1. magnesium monoxide, Ti(Mg)–H(i) center, charge 0, spin 1/2, about Cs symmetry, nucleus: O with 6 Mg at 2.03 to 2.19 Å and 1 H at 2.04 Å, 3.65 Å from the atom with the most spin: DD-PBE0 on HSE06 geometries isotropic ¹⁷O hyperfine constant A_iso 6.07 MHz, ¹⁷O anisotropic hfi parameter (A∥ − a)/2 0.86 MHz, e²qQ/h for ¹⁷O 1.00 MHz, integrated spin magnetization in the atom's Voronoi volume -0.006 electrons
2. monoclinic hafnium dioxide, Ti(Hf)–Li(i) center, charge -1, spin 1, about C1 symmetry, nucleus: O with 2 Hf at 2.00 to 2.02 Å and 1 Ti at 2.09 Å, 2.09 Å from the atom with the most spin: hybrid DFT (HSE06) isotropic ¹⁷O hyperfine constant A_iso 1.53 MHz, ¹⁷O anisotropic hfi parameter (A∥ − a)/2 -0.75 MHz, e²qQ/h for ¹⁷O -0.72 MHz, EFG asymmetry parameter η 0.27, integrated spin magnetization in the atom's Voronoi volume 0.022 electrons, p-projected spin magnetization within the atom's PAW sphere -0.003 electrons
3. β-gallia (space group C2/m), Ca(Ga)–Li(Ga) center, charge 0, spin 1/2, on the Ga site with 4 O at a mean 1.84 Å and the Ga site with 6 O at a mean 2.00 Å, about C1 symmetry, nucleus: O with 1 O at 1.31 Å, 1 Li at 1.92 Å and 1 Ga at 2.00 Å, 1.31 Å from the atom with the most spin: r2SCAN on HSE06 geometries (remark: in a test radical the isotropic part was over 25% off the all-electron value) isotropic ¹⁷O hyperfine constant A_iso -58.9 MHz, ¹⁷O anisotropic hfi parameter (A∥ − a)/2 -74.9 MHz
4. hafnium zirconate (space group Pc), Mn(Hf) defect, polar orthorhombic phase, Hf and Zr in alternate (001) planes, charge -1, spin 2, about C1 symmetry, nucleus: O with 1 Hf at 2.04 Å and 2 Zr at 2.04 to 2.14 Å, 2.71 Å from the atom with the most spin: r2SCAN on HSE06 geometries (remark: in a test radical the isotropic part was over 25% off the all-electron value) isotropic ¹⁷O hyperfine constant A_iso -3.31 MHz, ¹⁷O anisotropic hfi parameter (A∥ − a)/2 -0.96 MHz
5. α-aluminium oxide, Zr(Al)–H(i) center, charge -2, spin 1, about C3 symmetry, nucleus: O with 3 Al at 1.79 to 1.88 Å and 1 Zr at 2.15 Å, 2.15 Å from the atom with the most spin, mean of 3 alike: PBEsol on HSE06 geometries (remark: not a gapped ground state in this method) isotropic ¹⁷O hyperfine constant A_iso 0.32 MHz, ¹⁷O anisotropic hfi parameter (A∥ − a)/2 2.28 MHz, e²qQ/h for ¹⁷O 2.32 MHz, integrated spin magnetization in the atom's Voronoi volume 0.092 electrons
6. monoclinic zirconium oxide (space group P21/c), Ge(Zr)–O(i) center, charge +1, spin 1/2, about C1 symmetry, nucleus: O with 3 Zr at 2.05 to 2.15 Å, 2.98 Å from the atom with the most spin: DD-PBE0 on HSE06 geometries isotropic ¹⁷O hyperfine constant A_iso -6.83 MHz, ¹⁷O anisotropic hfi parameter (A∥ − a)/2 -6.17 MHz, e²qQ/h for ¹⁷O 1.99 MHz, integrated spin magnetization in the atom's Voronoi volume 0.034 electrons
7. α-quartz SiO2 (space group P3221), Al on Si's site next to interstitial Li, charge +1, spin 1/2, about C1 symmetry, nucleus: O with 1 Si at 1.69 Å and 1 Al at 1.82 Å, with the most spin: PBEsol on HSE06 geometries (remark: HSE06, which gave the structure, may spread the hole too far) isotropic ¹⁷O hyperfine constant A_iso -16.7 MHz, ¹⁷O anisotropic hfi parameter (A∥ − a)/2 -68.3 MHz, e²qQ/h for ¹⁷O -5.85 MHz, integrated spin magnetization in the atom's Voronoi volume 0.457 electrons
8. HfSiO4 (space group I41/amd), Si on Hf's site next to Ti on Hf's site, charge -1, spin 1/2, about Cs symmetry, nucleus: O with 1 Si at 1.63 Å, 1 Ti at 1.97 Å and 1 Hf at 2.17 Å, 1.97 Å from the atom with the most spin: hybrid DFT (HSE06) isotropic ¹⁷O hyperfine constant A_iso 6.26 MHz, ¹⁷O anisotropic hfi parameter (A∥ − a)/2 -1.93 MHz, e²qQ/h for ¹⁷O -2.63 MHz, EFG asymmetry parameter η 0.72, integrated spin magnetization in the atom's Voronoi volume 0.018 electrons, s-projected spin magnetization within the atom's PAW sphere -0.001 electrons